Calculated properties

With mBJ, we obtain for C₇H₇ClO₄ [P1̄, triclinic] (at 2 GPa) (remark: doubtful) an average electron effective mass of 6.55 m0.
Calculations on Sc₂Bi₄O₉ [C2/m, monoclinic] with r2SCAN meta-GGA yield an average electron effective mass of 1.32 m0.
With LDA (VWN), we obtain for Y₂SSe₂ [R3m, rhombohedral] an average electron effective mass of 0.69 m0.
Calculations on anatase TiO2 [I41/amd] with HSE06 hybrid DFT yield an average electron effective mass of 0.61 m0. Experimentally, TiO2 (I41/amd) has an electron mass of 1 m_e (anatase, approximate).
Calculations on Li₃RhH₆ [C2/m, monoclinic] with DFT (PBEsol) yield an average electron effective mass of 0.91 m0.
With r2SCAN meta-GGA, we obtain for BiNbO4 [Cmc21] (+2% uniaxial strain along [100], other dimensions held) (remark: doubtful) an average electron effective mass of 1.02 m0.
With TM, we obtain for AlCl₃ [P2₁/c, monoclinic] (at 8 GPa) an average electron effective mass of 0.73 m0.
With DFT (PBEsol), we obtain for CaC₂N₂S₂ [C2/c, monoclinic] (remark: doubtful) an average electron effective mass of 1.39 m0.
Calculations on SrWF6 [C2/m] with r2SCAN meta-GGA (remark: doubtful: it relaxed to a cell whose proportions differ from the given one's by over 8%) yield an average electron effective mass of 8.68 m0.
With TASK, we obtain for O [C2/m, monoclinic] (at 6 GPa) an average electron effective mass of 1.27 m0.
Calculations on AuCl₃ [P2₁/c, monoclinic] with r2SCAN+D3(BJ) yield an average electron effective mass of 1.99 m0.
Calculations on SnO [Pca2₁, orthorhombic] (+3% uniaxial strain along [100], other dimensions held) with HSE06 hybrid DFT (remark: doubtful) yield an average electron effective mass of 0.51 m0.
Calculations on Cd2Zn5S7 [R3m] with DFT (PBEsol) yield an average electron effective mass of 0.15 m0.
With DFT (PBEsol), we obtain for CrGeF₄ [C2/c, monoclinic] (remark: not the ground state; doubtful) an average electron effective mass of 1.92 m0.
With r2SCAN+SOC, we obtain for GaAlP2 [P3m1] an average electron effective mass of 0.33 m0.
With r2SCAN+rVV10, we obtain for orthorhombic GeS [Pnma] (+1.8% shear strain between [100] and [010]) an average electron effective mass of 0.29 m0.